First-principles data

tetragonal AgCuMgSe₄Si in #82 | DFT (PBEsol) | mean electron mass: 0.11 m_e
monoclinic AsLiOSe in #8 | DFT (PBEsol) | mean electron mass: 0.13 m_e
orthorhombic I₄Li₂Pb in #74 | DFT (PBEsol) | mean electron mass: 0.16 m_e
orthorhombic HgMg₃S₃Se in #38 | DFT (PBEsol) | mean electron mass: 0.18 m_e